DFT results

r2SCAN gives a neutral O vacancy in Al2HfO5 (space group Cmcm) a change of the net moment by a vacancy of 0.00 μB.
r2SCAN predicts that hexagonal BaMn$_2$Ru$_4$O$_{11}$ (space group P6$_3$mc, hexagonal) has a net magnetic moment of 0.11 μB per atom.
a search for hops corrected in HSE06 (with a learned potential, which alone relaxed some or all structures) gives monoclinic Na$_3$TlFe$_2$O$_6$ (space group C2/m, monoclinic) (remark: here with no correction for the supercell's size) a migration barrier for interstitial Cu along the easiest path, by HSE06 of 0.086 eV.
HSEsol predicts that monoclinic YAg$_{16}$In$_{15}$Se$_{16}$S$_{16}$ (space group C2, monoclinic) has a volume of 25.6 Å³ per atom.
r2SCAN predicts that cubic Cu$_7$Ga (space group Fm-3m, cubic) has a density of 9.06 g/cm³, an energy above competing phases of 3 meV/atom, a cohesive energy of 3.82 eV/atom and a states at Fermi level of 0.25 per eV per atom.
HSE06 predicts that Ag16Mg7CdO32 (space group I-4) has a formation energy of -0.51 eV per atom.
r2SCAN predicts that a (114)-oriented orthorhombic Sc$_2$TaC$_3$ surface (space group Immm, orthorhombic) has a surface energy of 1.70 J/m².
r2SCAN gives the (100) surface of Mg6Ni (space group P-1) (no spin) a work function of 3.58 eV.
r2SCAN predicts that orthorhombic Mg$_2$Zn$_3$ (space group Cmce, orthorhombic) has a density of 4.64 g/cm³, an energy above competing phases of 49 meV/atom, a cohesive energy of 1.67 eV/atom and a states at Fermi level of 0.21 per eV per atom.
r2SCAN gives orthorhombic HfReMn (space group Amm2, orthorhombic) a volume of 16.3 Å³ per atom.
r2SCAN predicts that Hf3Se (space group Cmcm) has a formation energy of -0.64 eV per atom.
LDA against the same mixture relaxed again predicts that Sr3Ca2Bi3 (space group P63/mcm) (compare: mixture) has an energy in LDA above the mixture of its competing phases of 4 meV per atom.